First-principles data

formula; case; functional; remark; result
HI* dissociation to H* + I* on Al-terminated ZrAl₃(110) (D0₂₃ structure); -; RPBE//rev-vdW-DF2; -; "barrier height from the adsorbed reactant to the transition state 0.01 eV; apparent activation barrier, referenced to the gas-phase reactant -0.02 eV"
reaction Co(CH3N(CH2)CH2CH2N(CH3)CH3)* → Co* + CH3N(CH2)CH2CH2N(CH3)CH3* on Al/Co-terminated CoAl(110) precovered with 4.4 AlCl per nm²; A = 0.91 nm²; r²SCAN+rVV10//rev-vdW-DF2; "the same calculation in rev-vdW-DF2 missed its lab check on clean surfaces' barriers; the energy of spin polarization is rev-vdW-DF2's; a lower path may have been missed; DFT didn't follow the whole path; the slab's lower magnetic state isn't used"; "barrier height from the adsorbed reactant to the transition state 1.41 eV; Ea,rev (from separately adsorbed products) 0.93 eV"
CH₃OH* → CH₃* + OH* step on p-cymene-precovered Ru(0001) (0.6 cymene nm⁻²); 1.59 nm² cell, cymene: p-cymene; RPBE//rev-vdW-DF2; -; "barrier height from the adsorbed reactant to the transition state 1.88 eV; Ea,rev (from separately adsorbed products) 2.38 eV; apparent activation barrier, referenced to the gas-phase reactant 1.88 eV"
reaction Pt(CH3)2(cod)* → Pt(CH2)(CH3)(cod)* + H* on Pt(111); cod: 1,5-cyclooctadiene; optB88-vdW//rev-vdW-DF2; "the same calculation in rev-vdW-DF2 missed its lab check; it probably has a faster way to split"; "barrier height from the adsorbed reactant to the transition state 0.88 eV; apparent activation barrier, referenced to the gas-phase reactant -1.30 eV"
reaction C6H6* → cyclo[CCHCHCHCHCH]* + H* on Mo/Si-terminated tetragonal MoSi2(110); -; rev-vdW-DF2; this method missed its lab check; "barrier height from the adsorbed reactant to the transition state 0.72 eV; apparent activation barrier, referenced to the gas-phase reactant -0.05 eV"
the reaction Ir(C2H4)2(acac)* → Ir(C2H4)2* + acac* on Ir(111) precovered with 5.6 CO per nm²; 1.61 nm² cell, acac: acetylacetonate; RPBE//rev-vdW-DF2; "DFT didn't follow the whole path; the reactant is unbound in this method, so this means little"; barrier height from the adsorbed reactant to the transition state 0.61 eV
reaction Ni(Me-amd)2* → Ni(Me-amd)* + Me-amd* on Al/Ni-terminated NiAl(110) precovered with 7.3 CH3 per nm²; 1.64 nm² cell, Me-amd: N,N'-dimethylacetamidinate; RPBE//rev-vdW-DF2; "the surface itself rearranges; a bond is so stretched that an adsorbate may be little more than its pieces; the layer rearranges into a higher form than its reference, and a lower one may exist; the reactant is unbound in this method, so this means little; the top lies below the separated reactants or products"; barrier height from the adsorbed reactant to the transition state -0.19 eV
SiH₃CH₃* → SiH₂CH₃* + H* on Si-terminated RhSi(011) (MnP type, b < a < c) with 10.1 F nm⁻² preadsorbed; A = 1.58 nm²; rev-vdW-DF2; "this method missed its lab check on clean surfaces' barriers; the surface itself rearranges; the layer rearranges into a lower form than its reference; the layer has a lower arrangement that the search missed; counts from the reactant's rearranged layer; may include a further rebuilding of the surface; the barrier may be too low, as DFT didn't follow the whole path"; barrier height from the adsorbed reactant to the transition state 0.09 eV
reaction [CH3][N]1[SiH2]2[N]([CH3])[C]12[CH3]* → cyclo[C(CH3)N(CH3)SiH2N(CH3)]* on Ni/Si-terminated NiSi(010) (axes b < a < c); -; optB88-vdW//rev-vdW-DF2; "the same calculation in rev-vdW-DF2 missed its lab check; a bond is so stretched that an adsorbate may be little more than its pieces; further bonds break past the saddle"; barrier height from the adsorbed reactant to the transition state 0.38 eV
decomposition of surface-bound HCHO to surface-bound HCO and H on Mo(110) with 2.9 coadsorbed (CH₃)₃CN per nm²; A = 1.75 nm²; r²SCAN+rVV10//rev-vdW-DF2; the same calculation in rev-vdW-DF2 missed its lab check on clean surfaces' barriers; "barrier height from the adsorbed reactant to the transition state 0.37 eV; Ea,rev (from separately adsorbed products) 0.78 eV"
reaction Hf(N(CH3)2)3(Cp)* → Hf(CH3NCH2)(N(CH3)2)2(Cp)* + H* on Hf/N-terminated HfN(100); -; RPBE//rev-vdW-DF2; the reactant is unbound in this method, so this means little; barrier height from the adsorbed reactant to the transition state 1.21 eV
reaction Rh(CH2CHCHCH2)(Cp)* → Rh(CH2CHCHCH2)* + (Cp)* on Rh(111) precovered with 12.7 H per nm²; A = 1.57 nm²; r²SCAN+rVV10//rev-vdW-DF2; "the same calculation in rev-vdW-DF2 missed its lab check on clean surfaces' barriers; an adsorbate's ring lies on the surface, and has nearly left its metal; an adsorbed state may be short-lived; the slab's lower magnetic state isn't used; the top lies below the separated reactants or products"; barrier height from the adsorbed reactant to the transition state -0.03 eV
surface reaction cyclo[CH(SiI)CHCHCHCH]* → (C5H5)* + SiI* over the Co/Si-terminated (110) plane of CoSi₂; -; optB88-vdW//rev-vdW-DF2; the same calculation in rev-vdW-DF2 missed its lab check; barrier height from the adsorbed reactant to the transition state 0.64 eV
reaction Ru(dmbd)* → Ru(CH3C(CH)C(CH2)CH3)* + H* on Ru/Si-terminated CsCl-type RuSi(110) precovered with 14.4 Si per nm²; 0.97 nm² cell, dmbd: 2,3-dimethylbutadiene; optB88-vdW//rev-vdW-DF2; "the same calculation in rev-vdW-DF2 missed its lab check on clean surfaces' barriers; the barrier may be too high, as the path starts above the reactants' lowest state; the surface itself rearranges; the layer rearranges into a higher form than its reference, and a lower one may exist; the barrier may be too low, as DFT didn't follow the whole path"; barrier height from the adsorbed reactant to the transition state 2.06 eV
decomposition of adsorbed Si(CH₃)₃(OH) to adsorbed Si(CH₃)₃ and adsorbed OH on the W(110) surface; -; rev-vdW-DF2; this method missed its lab check; "barrier height from the adsorbed reactant to the transition state 0.62 eV; apparent activation barrier, referenced to the gas-phase reactant -0.44 eV"
formation of SiH₂Cl* and Cl* from SiH₂Cl₂* on the Co/Si-terminated CoSi(100) slab at an initial coverage of 13.7 Si* per nm²; A = 1.17 nm²; optB88-vdW//rev-vdW-DF2; the same calculation in rev-vdW-DF2 missed its lab check on clean surfaces' barriers; "barrier height from the adsorbed reactant to the transition state 0.68 eV; Ea,rev (from separately adsorbed products) 1.74 eV; apparent activation barrier, referenced to the gas-phase reactant 0.18 eV"